Simulation summary

L10 PtCo, under uniaxial strain of +2% in the [001] direction, other dimensions fixed; r²SCAN (remark: without LO-TO splitting); highest zone-center phonon 195 cm-1